Simulation summary

compound; space group; case; theory; remark; result
bare Ge(100) p(2×2) surface with tilted dimers; -; Hf atom (bonded to 4 I, and to Ge of the surface) of intact adsorbed HfI4, coverage 0.78 per nm²; HSE06 ΔSCF on r2SCAN+rVV10 geometries; "not checked against measurements; less sure, as electrons probably drifted into a level that the hole pulls down; less sure for a transition metal in a compound"; ΔEB(Hf 4f7/2) relative to Hf bound to 4 I in HfI4(g) -1.82 eV
tetragonal STO; -; O vacancy complexed with Al replacing Ti (V_{O}–Al_{Ti}), charge +1, on the O site with 2 Ti at 1.96 Å and 4 Sr at 2.76 Å, atom: Ti with 5 O at 1.78 to 1.93 Å, 2.1 Å from the defect; HSE06 ΔSCF on r2SCAN geometries; such values missed their lab check, which had only other elements; ΔEB(Ti 2p) relative to the perfect crystal -0.38 eV
α-cristobalite SiO2(101) with a single-silanol surface concentration of 4.9 × 10¹⁴ cm⁻²; -; reaction O-H* + Si(OMe)4 + MeNH2 → O-Si(OMe)3* + MeOH + MeNH2 (first ligand exchange), 1.63 nm² cell; r2SCAN+rVV10; -; net change over the step in the simulation cell's out-of-plane dipole (positive outwards, initial surface to final surface, any gas-phase product removed) 0.59 e Å
ordered Mg0.5Zn0.5O; Pmc21, orthorhombic; N replacing O (N_{O}), an ordered alloy, on the 2a site with 2 Mg + 2 Zn neighbours at a mean 1.98 Å; r2SCAN with HSE06 band edges; "an unsure finite-size correction; the host's gap may be too narrow; this method missed its lab check"; "(+3/+1) defect level above the top of the valence band 0.71 eV; (+3/+1) defect level below the bottom of the conduction band 3.16 eV"
Ge–Si bond cleavage in Ge(SiH3)(OH)F-SiH3 (a cluster model of SiGe) by F⁻ in aqueous solution; -; 3 further explicit waters, etchant at 1 mol/L, associative path; ωB97M-V/SMD//B3LYP-D4; "this method missed its lab check; no saddle was found, so a constrained structure stands in for it"; free energy of the Ge–F bond-forming transition state TS1 relative to the isolated reactants at 25 °C 39.9 kJ mol⁻¹
CuInP2S6-type monolayer of CuAlP2S6; -; in a form with no polar shift, on its own relaxed lattice; r2SCAN; not checked against measurements; total energy referenced to the polar configuration 193.09 meV per 10-atom cell
an adlayer of RuCp on Al/Ru-terminated RuAl(110); -; 1.77 nm² cell; r2SCAN+rVV10//rev-vdW-DF2; "not checked against measurements; the slab's lower magnetic state isn't used"; mean formation energy per adsorbate at 3.9 per nm², against Ru(s), CH4(g) and H2(g) 5.82 eV
conversion of surface-bound Al(CH3)2 and WCl6 into surface-bound Al(CH3)2Cl and WCl5 on W(110); -; -; harmonic transition-state theory on optB88-vdW//rev-vdW-DF2; "the same calculation in rev-vdW-DF2 missed its lab check on barriers; no saddle was found on the path; further bonds break past the saddle"; "lg(kf/s⁻¹) at 200 °C, site-normalised, unit coverages 13.0; lg(kf/s⁻¹) at 300 °C, site-normalised, unit coverages 13.1; lg(kf/s⁻¹) at 400 °C, site-normalised, unit coverages 13.1; 300 °C reverse rate constant per site at unit coverages, log10(k/s⁻¹) -16.3"
silicon carbide; P63mc, hexagonal; tungsten replacing silicon at the carbon-core 30° Shockley partial basal dislocation, 4H polytype, Burgers vector 1/3⟨1-100⟩, line along ⟨11-20⟩, glide plane (0001), core structure: glide set, with its core atoms paired along the line, one defect per 12.3 Å of line; HSE06 on r2SCAN geometries; not checked against measurements; "charge transition level ε(+1/0) in the bulk, relative to the VBM 1.69 eV; charge transition level ε(0/-1) in the bulk, relative to the VBM 3.13 eV"
the gas-phase protolysis Sn(N(CH3)2)4 + CH3OH → Sn(N(CH3)2)3(CH3O) + HN(CH3)2; -; -; r2SCAN-D4//ωB97X-D3(BJ); -; ΔH of reaction at 298 K -30.5 kJ mol⁻¹
gaseous SiH3(OMe); -; name: methoxysilane; binary-encounter-Bethe (BEB) theory on G0W0 levels//ωB97X-D3(BJ); not checked against measurements; "total electron-impact ionization cross section at 12 eV 0.0880 Å²; total electron-impact ionization cross section at 15 eV 0.891 Å²; total electron-impact ionization cross section at 20 eV 2.86 Å²; total electron-impact ionization cross section at 30 eV 5.88 Å²; total electron-impact ionization cross section at 50 eV 8.31 Å²; total electron-impact ionization cross section at 70 eV 8.84 Å²"
SiH3Cl* → SiH3* + Cl* on Br-precovered, Si-terminated TaSi2(10-12) (7.9 Br/nm²); -; 1.53 nm² cell; RPBE//rev-vdW-DF2; "the layer has a lower arrangement that the search missed; the surface itself rearranges; the layer rearranges into a higher form than its reference, and a lower one may exist; may include a further rebuilding of the surface; it binds differently on the clean surface"; coverage-induced shift of the transition-state energy from its clean-surface value, both relative to the gas phase 2.84 eV